r2SCAN+rVV10 predicts that an isolated slab with 5 metal-atom layers built from bulk P21/c ZrO2 in the (111) orientation (H2O adsorbed on both faces, 6 per 49 Å² on each) (remark: not checked against measurements; some molecules are loosely bound and turn easily; sensitive to the arrangement of H; the k-mesh can miss a band edge) has an ionisation energy (mean of both faces) of 6.22 eV, an electron affinity (mean of both faces) of 1.85 eV and a theoretical band gap (counting any surface states) of 4.38 eV.
HSE06 on r2SCAN+rVV10 geometries gives a free-standing (001) film of 6 cation layers cut from polar orthorhombic (Pca21) Hf0.5Zr0.5O2 (polar axis c, Hf and Zr in alternate planes, at -3% biaxial strain, with 1 × (OH⁻ added on the positive face and H⁺ added on the negative face) per 25 Å² cell) (remark: not checked against measurements; sensitive to the arrangement of H; the k-mesh can miss a band edge) an ionisation energy (polarization's positive face) of 6.81 eV, an ionisation energy (polarization's negative face) of 7.40 eV, an electron affinity (polarization's positive face) of 2.38 eV, an electron affinity (polarization's negative face) of 2.97 eV and a theoretical band gap (counting any surface states) of 4.43 eV.
one-shot HSE06 on r2SCAN+rVV10 orbitals and geometries predicts that a substrate-free HfO2 film with a thickness of 2 cation layers, cut parallel to the (010) plane of the polar Pca21 crystal (unpassivated film, lattice optimized in the film plane, pre-relaxation areas, c is the polar axis) (remark: not checked against measurements; the film left that phase as it relaxed, and what it became depends on the search; the k-mesh can miss a band edge) has an ionisation energy (mean of both faces) of 8.41 eV, an electron affinity (mean of both faces) of 3.61 eV and a theoretical band gap (counting any surface states) of 4.80 eV.